Calculated properties

## scission of surface-bound Ru(CH3)F4 into surface-bound RuF4 and CH3 on Ru(0001)
r2SCAN+rVV10//rev-vdW-DF2 results
remark: this method puts whole depositions too far uphill
reaction energy (each species adsorbed separately): -0.51 eV

## surface reaction MoCl4(ads) + BH2(ads) → MoCl3(ads) + BH2Cl(ads) on Mo(110)
RPBE//rev-vdW-DF2 results
remark: this method puts whole depositions too far uphill
reaction energy (each species adsorbed separately): 0.85 eV

## reaction cyclo[CH2CH2CH2CH2CH2CH]* → cyclo[CH2CH2CH2CH2CHCH]* + H* on Si-terminated C49-TiSi2(021) (axes a < c < b)
RPBE//rev-vdW-DF2 results
remark: not checked against measurements
reaction energy (each species adsorbed separately): 0.26 eV

## splitting of surface-bound CH3CH(CH3)CH3 into surface-bound CH3C(CH3)CH3 and one hydrogen adatom on the (001) face of beta-Mo2N terminated by molybdenum and nitrogen
RPBE//rev-vdW-DF2 results
remark: not checked against measurements
reaction energy (each species adsorbed separately): 0.46 eV

## bare TiN(100) slab, reaction [C4H7O]* + HfCl4 → Cl* + [C4H7O]HfCl3* at a full inhibitor layer of butanal (bound by butanal → C4H7O* + ½ H2; 5.6 per nm²), less one molecule per cell,, 1.78 nm² surface unit cell
optB88-vdW//r2SCAN+rVV10 results
remark: not checked against measurements; in the adsorbed product the ligand only bridges to the surface
reaction energy (from the separated reactants to the adsorbed products): -1.92 eV

## SiCl2SiCl3* → SiCl3* + SiCl2* on Si-terminated IrSi(011) (b < a < c)
r2SCAN+rVV10//rev-vdW-DF2 results
remark: not checked against measurements
reaction energy (each species adsorbed separately): -1.53 eV

## hydrogen-terminated silicon (111) with one Si-H bond per top-layer atom, etch step (*Si)3SiH + I(g) → (*Si)3Si• + HI(g) (I• taking H), 1.15 nm² supercell
r2SCAN+rVV10 results
remark: not checked against measurements; the product is barely a minimum; without the halogen atom's spin-orbit coupling
reaction energy (from the separated reactants to the adsorbed products, before desorption): -0.11 eV

## the reaction Al(C2H5)(acac)* → Al(acac)* + C2H5* on Al/Rh-terminated RhAl(110), acac: acetylacetonate
r2SCAN+rVV10//rev-vdW-DF2 results
remark: this method puts whole depositions too far uphill
reaction energy (each species adsorbed separately): 0.38 eV